Calculated properties

Task: estimate the DFT-HSE06 result for a pair made of magnesium substituting for aluminum and calcium substituting for aluminum in α-alumina (charge -1, spin 1/2, about C1 symmetry, nucleus: Al with 6 O at 1.85 to 1.98 Å, 2.8 Å from the atom with the most spin) (remark: the isotropic part lacks core polarization).
Answer: smallest-magnitude principal value of the ²⁷Al hyperfine tensor -10.1 MHz, intermediate-magnitude principal value of the ²⁷Al hyperfine tensor -11.8 MHz and largest-magnitude principal value of the ²⁷Al hyperfine tensor -12.6 MHz